Computed values

ωB97M-V/SMD//B3LYP-D4 with no outer waters run on [Zn(C2H3N)(H2O)5]²⁺(aq), octahedral, singlet, ligand bound by 1 N; ligand, in any protonation state: acetonitrile finished: Zn–ligand Wiberg bond order (N donor) = 0.15, minimum zinc–water Wiberg bond index = 0.10, max Wiberg BO for Zn–aqua bonds = 0.11